Simulation summary

1. HfZrO4 (HZO) [Pc, #7], (V_Hf–W_Hf) defect complex, polar orthorhombic phase, Hf and Zr in alternate (001) planes, charge -1, spin 1/2, about C1 symmetry, nucleus: Zr with 7 O at 2.01 to 2.28 Å, 2.15 Å from the atom with the most spin: r2SCAN on HSE06 geometries (remark: this charge is never the stable one; the isotropic part is numerically unsure by about 3 MHz; the isotropic part lacks core polarization; in a test radical the isotropic part was over 25% off the all-electron value) a_iso(⁹¹Zr) 10.8 MHz
2. baddeleyite (zirconium dioxide), Ir_Zr, charge +1, spin 1, about C1 symmetry, nucleus: Zr with 7 O at 2.04 to 2.27 Å, 3.21 Å from the atom with the most spin: HSE (remark: hardly checked against measurements for such a metal; the ground state is unsure; the isotropic part is numerically unsure by about 3 MHz; the isotropic part lacks core polarization) a_iso(⁹¹Zr) -10.5 MHz